Calculated properties

Within rev-vdW-DF2 with spin-orbit coupling, bilayer CdBr₂ (antiparallel, AbC AcB stacking) (sites lettered from the bottom, anions in capitals) (remark: not checked against measurements) is found to have a change in average atomic-site electrostatic potential from the bottom layer to the top layer of 3.5 mV.
Within HISS, the magnesium-boron pair (Mg_Si–B_C) in 4H-carborundum (on the quasi-cubic site of C and the quasi-cubic site of Si, net spin 2 μB at charge +1 and 1 μB at charge 0, in a metastable form at charge 0) (remark: one charge is never the lowest (negative U); such barriers missed their lab check, and real ones can be far lower) is found to have a Marcus barrier for electron capture in charge state +1 of 0.20 eV.
A palladium-for-gallium substitution in CuAu-I ordered In₀.₅Ga₀.₅As (space group P4̄m2, tetragonal) (net spin 0 μB at charge +1 and 1 μB at charge 0) was studied in DD-r²SCAN (remark: such values missed their lab check), where its vertical emission energy for radiative electron capture at charge state +1 equals 0.50 eV, its Franck-Condon photoionization energy for electron release from charge 0 equals 0.59 eV, its vertical PL energy, valence band hole captured by the defect at q = 0 equals 0.06 eV and its vertical absorption energy for exciting a valence band electron to the defect at charge +1 equals 0.15 eV.
Within RPBE//rev-vdW-DF2, SiHCl2 adsorbed on Si-terminated MnP-type RhSi(011) (axes b < a < c) precovered with 4.4 PF3 per nm² (1.58 nm² cell) (remark: the same calculation in rev-vdW-DF2 missed its lab check on clean surfaces; an adsorbed state may be short-lived) is found to have a weakening of adsorption relative to the clean surface (positive if weaker) of 2.08 eV.